First-principles data

compound, system, theory, remark, E_ads before reaction (negative = bound) [eV], E(separated products) − E(separated reactants) [eV], reaction energy from isolated reactants to adsorbed products (before desorption) [eV], energy change on desorption of the product molecule (adsorbed → gas) [eV]
(101) face of α-cristobalite (SiO2) bearing 4.9 single silanols (≡Si–OH) per square nanometre, "reaction O-AlCl2* + H2O2 → O-AlCl(OOH)* + HCl (co-reactant's ligand exchange; following O-H* + AlCl3 → O-AlCl2* + HCl; the grafted Al is bonded to one O and one OH of the surface), 1.63 nm² supercell", rev-vdW-DF2//r2SCAN+rVV10, not checked against measurements, -0.93, 0.22, -0.23, 0.45